DFT results

LAK gives a Vac_C^{×} center in Si5C [P-6m2, hexagonal] (36-atom cell, Si-rich) (remark: doubtful: it includes the strain energy of another functional's geometry) an energy of formation of 2.3 eV. PBE gives a neutral Si vacancy in Si3P4 [I-43d] (28-atom cell, Si-rich) an energy of formation of 0.6 eV. PBEsol+D3(BJ) gives a Vac_O^{×} center (next to 3 Si) in SnSi3O8 [Cmmm, orthorhombic] (24-atom cell, from the pure elements) an energy of formation of 6.7 eV. MACE-MPA-0 (machine-learned potential) gives a neutral Al vacancy (next to 1 As and 3 Sb) in Al2AsSb [P3m1] (36-atom cell, from the pure elements) an energy of formation of 1.8 eV. PBE predicts that a Vac_Pd^{×} center in PdS2 [Pbca, orthorhombic] (24-atom cell, S-rich) (remark: doubtful: it includes the strain energy of another functional's geometry) has an energy of formation of 0.2 eV. PBE predicts that a C_Ge^{×} center (site 1 of 3) in 6H-GeC [P63mc, hexagonal] (36-atom cell, C-rich) has an energy of formation of 3.3 eV. r2SCAN predicts that a Vac_Hf^{×} center in a sheet of HfTe3 (32-atom cell, Hf-rich) (remark: doubtful: it includes the strain energy of another functional's geometry) has an energy of formation of 4.3 eV. r2SCAN gives a neutral S interstitial in Pb3SSe2 [Immm] (30-atom cell, from the pure elements) (remark: doubtful: it includes the strain energy of another functional's geometry) an energy of formation of 0.9 eV. PBEsol predicts that an O_i^{×} center in SnSi3 [P-4m2, tetragonal] (32-atom cell, Sn-rich) has an energy of formation of -3.0 eV. SevenNet-0 (machine-learned potential) gives a Vac_La^{×} center in LaYO3 [P3m1, trigonal] (30-atom cell, from the pure elements) an energy of formation of 11.6 eV. r2SCAN predicts that a neutral C vacancy (site 1 of 3) in Ta4C3 [R3m] (28-atom cell, C-rich) has an energy of formation of 2.2 eV. PBEsol gives a Vac_Ge^{×} center (site 1 of 2) in GeSi2N4 [Pm, monoclinic] (28-atom cell, from the pure elements) an energy of formation of 9.1 eV. PBEsol predicts that a Vac_Hf^{×} center in Pb2HfTiO6 [P4mm, tetragonal] (40-atom cell, from the pure elements) (remark: doubtful) has an energy of formation of 13.4 eV. PET-OMAD-S (machine-learned potential) predicts that a neutral O interstitial in RuO2 [P42/mnm] (24-atom cell, Ru-rich) has an energy of formation of 4.4 eV. PET-MAD-S 1.6 (machine-learned potential) predicts that a Vac_Hf^{×} center in NaCl-type HfC (32-atom cell, C-rich) has an energy of formation of 6.9 eV. r2SCAN predicts that a Pd_Au^{×} center in Pd2Au [Immm, orthorhombic] (27-atom cell, Au-rich) (remark: doubtful: it includes the strain energy of another functional's geometry) has an energy of formation of 0.2 eV. PBE predicts that a neutral As vacancy (site 3 of 4) in a sheet of As2S3 (20-atom cell, S-rich) (remark: doubtful: it includes the strain energy of another functional's geometry) has an energy of formation of 1.0 eV. PBE predicts that a neutral Zn-on-Al antisite in Zn2GaAl3O8 [R-3m] (28-atom cell, from the pure elements) has an energy of formation of 5.8 eV. PBEsol gives a neutral Ti vacancy in TiTaC2 [R-3m] (32-atom cell, from the pure elements) an energy of formation of 7.7 eV. r2SCAN predicts that a Vac_Ti^{×} center in TiWAl6 [Cmmm, orthorhombic] (32-atom cell, from the pure elements) has an energy of formation of 2.4 eV. PET-OMat-S (machine-learned potential) predicts that a neutral Mo-on-Ti antisite in TiMo3N4 [P63/mmc] (32-atom cell, from the pure elements) has an energy of formation of 2.0 eV. r²SCAN+rVV10 gives a Vac_Mo^{×} center (site 2 of 4) in Mo4SSe7 [P3m1, trigonal] (36-atom cell, from the pure elements) (remark: doubtful: it includes the strain energy of another functional's geometry) an energy of formation of 5.7 eV. PBE predicts that a neutral Ga vacancy in zinc-blende GaSb [F-43m] (32-atom cell, Sb-rich) (remark: doubtful) has an energy of formation of 1.3 eV. PBEsol gives a Vac_O^{×} center (site 4 of 8) in ZrTi2GeO8 [Pm, monoclinic] (24-atom cell, from the pure elements) an energy of formation of 3.8 eV.